First-principles data

amorphous TiO2 with 4.1 OH per nm², reaction O-[C5H13O2Si]* + MoO2Cl2 → O-MoOCl2(O[C5H13O2Si])* at a full inhibitor layer of trimethoxy(propyl)silane (bound by Si(nPr)(OMe)3 + H* → SiC5H13O2* + CH4O; 2.0 per nm²), less one molecule per cell,, 1.46 nm² cell, gas at 10 Pa / transition-state theory on ωB97M-V//r2SCAN+rVV10 (remark: not checked against measurements; from a constrained structure, not a true saddle; one patch of a glass that a learned potential made; other bonds change too; the product can fall back, so it assumes a further step that takes 1 s; with estimated vibrations) / log10 of the site-normalized net reaction rate in s⁻¹ at 250 °C, with competing channels neglected: -7.9 / log10 of the site-normalized net reaction rate in s⁻¹ at 400 °C, with competing channels neglected: -9.1 / log10 of the site-normalized net reaction rate in s⁻¹ at 550 °C, with competing channels neglected: -9.9